Crystal	Symmetry	Theory	Result
CaCuBi2	P4/nmm, no. 129	r2SCAN+rVV10	⟨V_Bader⟩(Ca) 14.6 Å³; ⟨V_Bader⟩(Cu) 16.9 Å³; ⟨V_Bader⟩(Bi) 34.8 Å³
Ti3Zn	I4/mmm, no. 139	DFT-r2SCAN	⟨V_Bader⟩(Ti) 14.6 Å³; ⟨V_Bader⟩(Zn) 21.0 Å³
silver oxide (Ag2O)	Cmcm, no. 63	DFT-r2SCAN	⟨V_Bader⟩(Ag) 18.1 Å³; ⟨V_Bader⟩(O) 11.1 Å³
CsCaScF6	Imma, no. 74	DFT-r2SCAN	⟨V_Bader⟩(Cs) 42.8 Å³; ⟨V_Bader⟩(Ca) 11.7 Å³; ⟨V_Bader⟩(Sc) 8.0 Å³; ⟨V_Bader⟩(F) 17.9 Å³
CuGaP2Cl4	Ccce, no. 68	r2SCAN+rVV10	⟨V_Bader⟩(Cu) 14.3 Å³; ⟨V_Bader⟩(Ga) 10.7 Å³; ⟨V_Bader⟩(P) 23.4 Å³; ⟨V_Bader⟩(Cl) 30.6 Å³
CrPd9In2	P4/mmm, no. 123	DFT-r2SCAN	⟨V_Bader⟩(Cr) 10.7 Å³; ⟨V_Bader⟩(Pd) 16.3 Å³; ⟨V_Bader⟩(In) 14.5 Å³
Ag2ZnGa3	C2/m, no. 12	DFT-r2SCAN	⟨V_Bader⟩(Ag) 18.1 Å³; ⟨V_Bader⟩(Zn) 15.0 Å³; ⟨V_Bader⟩(Ga) 16.4 Å³
TiPd3Pt6	P2_1/m, no. 11	DFT-r2SCAN	⟨V_Bader⟩(Ti) 8.5 Å³; ⟨V_Bader⟩(Pd) 14.3 Å³; ⟨V_Bader⟩(Pt) 16.7 Å³
Ba6Sn2N	P2_1/c, no. 14	DFT-r2SCAN	⟨V_Bader⟩(Ba) 33.4 Å³; ⟨V_Bader⟩(Sn) 64.4 Å³; ⟨V_Bader⟩(N) 18.8 Å³
K2MnBr4Cl2	I4/mmm, no. 139	r2SCAN+U+rVV10	⟨V_Bader⟩(K) 21.7 Å³; ⟨V_Bader⟩(Mn) 9.1 Å³; ⟨V_Bader⟩(Br) 34.3 Å³; ⟨V_Bader⟩(Cl) 29.7 Å³
Ca5LaTe6	C2/m, no. 12	r2SCAN+rVV10	⟨V_Bader⟩(Ca) 14.8 Å³; ⟨V_Bader⟩(La) 24.0 Å³; ⟨V_Bader⟩(Te) 47.9 Å³
Zr2Ti4Co3N3	C2/c, no. 15	DFT-r2SCAN	⟨V_Bader⟩(Zr) 13.8 Å³; ⟨V_Bader⟩(Ti) 9.1 Å³; ⟨V_Bader⟩(Co) 17.3 Å³; ⟨V_Bader⟩(N) 11.3 Å³
La2NiPd4Ga3	P-4m2, no. 115	DFT-r2SCAN	⟨V_Bader⟩(La) 21.8 Å³; ⟨V_Bader⟩(Ni) 15.1 Å³; ⟨V_Bader⟩(Pd) 21.2 Å³; ⟨V_Bader⟩(Ga) 15.8 Å³
KLiZnCl4	P21/m	r2SCAN+rVV10	⟨V_Bader⟩(K) 21.5 Å³; ⟨V_Bader⟩(Li) 3.8 Å³; ⟨V_Bader⟩(Zn) 12.1 Å³; ⟨V_Bader⟩(Cl) 32.5 Å³
AuSn2P	R-3m, no. 166	DFT-r2SCAN	⟨V_Bader⟩(Au) 25.5 Å³; ⟨V_Bader⟩(Sn) 20.0 Å³; ⟨V_Bader⟩(P) 23.1 Å³
ZrGeTeSe3	Cmc2_1, no. 36	r2SCAN+rVV10	⟨V_Bader⟩(Zr) 13.6 Å³; ⟨V_Bader⟩(Ge) 17.8 Å³; ⟨V_Bader⟩(Te) 34.5 Å³; ⟨V_Bader⟩(Se) 29.0 Å³
Sc4AgAl3	Pmmm, no. 47	DFT-r2SCAN	⟨V_Bader⟩(Sc) 12.5 Å³; ⟨V_Bader⟩(Ag) 26.9 Å³; ⟨V_Bader⟩(Al) 26.4 Å³
CaTi4O8	C2/m, no. 12	r2SCAN+U	⟨V_Bader⟩(Ca) 13.1 Å³; ⟨V_Bader⟩(Ti) 7.5 Å³; ⟨V_Bader⟩(O) 15.7 Å³
YNi3Sn2	P-62m, no. 189	DFT-r2SCAN	⟨V_Bader⟩(Y) 15.8 Å³; ⟨V_Bader⟩(Ni) 15.2 Å³; ⟨V_Bader⟩(Sn) 21.1 Å³
YFeGa3	Pm-3m, no. 221	DFT-r2SCAN	⟨V_Bader⟩(Y) 15.1 Å³; ⟨V_Bader⟩(Fe) 14.8 Å³; ⟨V_Bader⟩(Ga) 18.8 Å³
K3Y2USe6	C2/m, no. 12	r2SCAN+rVV10	⟨V_Bader⟩(K) 21.3 Å³; ⟨V_Bader⟩(Y) 15.5 Å³; ⟨V_Bader⟩(U) 22.6 Å³; ⟨V_Bader⟩(Se) 38.9 Å³
Zr3IrPd2	Cmmm, no. 65	DFT-r2SCAN	⟨V_Bader⟩(Zr) 14.0 Å³; ⟨V_Bader⟩(Ir) 25.0 Å³; ⟨V_Bader⟩(Pd) 21.6 Å³
InGa5	P4/mmm, no. 123	DFT-r2SCAN	⟨V_Bader⟩(In) 22.6 Å³; ⟨V_Bader⟩(Ga) 18.6 Å³
Mg2Ag5Ga4	P-1	DFT-r2SCAN	⟨V_Bader⟩(Mg) 6.7 Å³; ⟨V_Bader⟩(Ag) 21.1 Å³; ⟨V_Bader⟩(Ga) 19.2 Å³
ScRh3	Pm-3m	DFT-r2SCAN	⟨V_Bader⟩(Sc) 9.2 Å³; ⟨V_Bader⟩(Rh) 16.6 Å³
BaSr2SnCl8	Pmmm, no. 47	r2SCAN+rVV10	⟨V_Bader⟩(Ba) 25.7 Å³; ⟨V_Bader⟩(Sr) 18.8 Å³; ⟨V_Bader⟩(Sn) 22.2 Å³; ⟨V_Bader⟩(Cl) 31.3 Å³
Ca6Sb2PS	P2_1/c, no. 14	r2SCAN+rVV10	⟨V_Bader⟩(Ca) 16.1 Å³; ⟨V_Bader⟩(Sb) 60.3 Å³; ⟨V_Bader⟩(P) 41.2 Å³; ⟨V_Bader⟩(S) 36.3 Å³
MgMn5S8	I-4m2	DFT-r2SCAN	⟨V_Bader⟩(Mg) 6.3 Å³; ⟨V_Bader⟩(Mn) 10.9 Å³; ⟨V_Bader⟩(S) 25.7 Å³
TlBaCrCl6	P-31c, no. 163	r2SCAN+U+rVV10	⟨V_Bader⟩(Tl) 32.5 Å³; ⟨V_Bader⟩(Ba) 29.2 Å³; ⟨V_Bader⟩(Cr) 9.2 Å³; ⟨V_Bader⟩(Cl) 32.1 Å³
YPtCuIn	F-43m, no. 216	DFT-r2SCAN	⟨V_Bader⟩(Y) 14.1 Å³; ⟨V_Bader⟩(Pt) 25.3 Å³; ⟨V_Bader⟩(Cu) 16.7 Å³; ⟨V_Bader⟩(In) 19.0 Å³
Ta5Mo2	P-1, no. 2	DFT-r2SCAN	⟨V_Bader⟩(Ta) 17.1 Å³; ⟨V_Bader⟩(Mo) 17.8 Å³
Ga3Al	Cmmm, no. 65	DFT-r2SCAN	⟨V_Bader⟩(Ga) 18.1 Å³; ⟨V_Bader⟩(Al) 14.4 Å³